Computed values

| Formula | Symmetry | Case | Method | Remark | Work function [eV] |
|---|---|---|---|---|---|
| Ag2CuSnTe4(100) slab | I-42m, no. 121 | 6.1 Å thick film | PBEsol | - | 4.98 |
| NbW6Mo5 | Immm | (001) surface, 20.1 Å film | BEEF-vdW | - | 4.82 |
| Cu2InSeS2(010) slab | Cc, no. 9 | 5.8 Å thick film | LDA | doubtful | 5.77 |
| MgNi2Si2 | - | slab model of the (100) surface, thickness ≈ 11 Å, indices referred to the ordered cell | r2SCAN | - | 4.66 |